r2SCAN+rVV10 with HSE06 band edges predicts that an In atom occupying a Cd lattice site (In_Cd) in HgCdTe2 (P3m1, no. 156) (in the growth that favours it most) has a defect formation energy E^f for a mid-gap Fermi level of -0.13 eV.